First-principles data

We ran r²SCAN+D4 on LaSeO3F in #2 and found that its electron effective mass m* is 2.65 m₀.
We ran GGA-PBEsol on Y3PdIn2Al3 in #189 (remark: without LO-TO splitting) and found that its maximum zone-center phonon frequency (no LO-TO splitting) is 313 cm^-1.
We ran GGA-PBEsol on Li2MgCl4 in #65 (remark: doubtful) and found that its m_h* (harmonic average over directions) is 1.424 m₀.
We ran PET-OMat-S (machine-learned potential) on AlInGa4P2Sb4 in #8 and found that its polycrystalline longitudinal elastic wave velocity v_l is 4.207 km s⁻¹, its polycrystalline shear wave velocity is 2.383 km s⁻¹ and its θ_D from the mean sound velocity is 259.8 K.
We ran r²SCAN+D3(BJ) on TiNbSe4 in #10 (-2% biaxial strain in the (001) plane) and found that its lowest zone-center optical phonon frequency (negative if imaginary) is 113.5 cm^-1.
When Mg4CdZnO6 in #164 (-2.4% uniaxial strain along [0001]) is calculated with HSE, the calculated VBM–CBM gap is 4.03 eV.
When TaTi3Mo4 in Pmm2 is calculated with PET-OMAD-S (machine-learned potential), the average volume per atom is 15.9 Å^3/atom.
When Cs2SeF2Br2Cl2 in #69 is calculated with LDA (remark: doubtful: the cell and its end members may not have kept one structure), the energy relative to the composition-weighted average of Cs2SeF2Cl4 and Cs2SeF2Br4 in their I4/mmm forms is -1.009 meV atom⁻¹.
When SnHg4Se2Te3 in Cm is calculated with HSE, the DOS within ~0.2 eV of E_F is 0.146 states/eV per atom.
When Cs2GeCl5Br in #107 is calculated with GGA-PBEsol, the elastic stiffness coefficient c33 is 16.21 GPa, the elastic stiffness coefficient c44 is 7.32 GPa, the Poisson's ratio (Hill) is 0.267, the polycrystalline longitudinal elastic wave velocity v_l is 2.311 km s⁻¹, the polycrystalline shear wave velocity is 1.303 km s⁻¹ and the θ_D from the mean sound velocity is 138.3 K.
We ran GGA-PBEsol on Al4C2SSe in #82 and found that its formation energy is -0.49 eV per atom.
When IrIn6 in #123 (+3% biaxial strain in the (110) plane) is calculated with HSE (remark: doubtful), the strain-induced change in total energy is 8.475 meV atom⁻¹.
When SrAgO2 in #12 is calculated with TM, the average volume per atom is 15.4 Å^3/atom.
When B4PAs2Sb in #25 is calculated with LDA, the electron effective mass m* is 0.32 m₀.
When Sr2SeH2 in #164 is calculated with BEEF-vdW, the elastic stiffness coefficient c13 is 22.23 GPa, the elastic stiffness coefficient c33 is 70.11 GPa, the elastic stiffness coefficient c44 is 27.72 GPa, the Poisson's ratio (Hill) is 0.218, the polycrystalline longitudinal elastic wave velocity v_l is 4.295 km s⁻¹ and the polycrystalline shear wave velocity is 2.578 km s⁻¹.
We ran GGA-PBEsol on HfNiAg in #107 and found that its bulk modulus is 152 GPa.
When ZrNiCuAl in #186 is calculated with r²SCAN, the average volume per atom is 14.9 Å^3/atom.
We ran GGA-PBEsol on CdZn3S3Te in Cm (+3% uniaxial strain along [100], other dimensions held) and found that its lowest zone-center optical phonon frequency (negative if imaginary) is 33.14 cm^-1.
We ran r²SCAN+D3(BJ) on InGa2Te2Se in Cm and found that its average volume per atom is 30.7 Å^3/atom.
We ran r²SCAN on Hf2ZrN2 in R-3m and found that its basal-plane resistivity due to electron-phonon scattering at room temperature is 43.43 uOhm cm, its c-axis ρ_e-ph at room temperature is 22.07 uOhm cm, its electron-phonon mass enhancement parameter λ is 0.340 and its electron mean free path at room temperature is 6.640 nm.
When HfVC in Fmmm is calculated with HSE, the calculated VBM–CBM gap is 0.00 eV.
When CsRb2NbSe3Te in #8 (+3% uniaxial strain along [010]) is calculated with r²SCAN, the strain-induced change in total energy is 1.485 meV atom⁻¹ and the uniaxial stress (tension positive) is 0.371 GPa.
When rhombohedral lanthanum aluminum oxide in #167 (+1.6% uniaxial strain along [0001]) is calculated with GGA-PBEsol, the lowest zone-center optical phonon frequency (negative if imaginary) is -49.19 cm^-1.
When 2H-tungsten(IV) sulfide is calculated with HSE, the calculated VBM–CBM gap is 1.57 eV. In experiments on WS2 (P63/mmc), the band gap is 1.4 eV (indirect, bulk).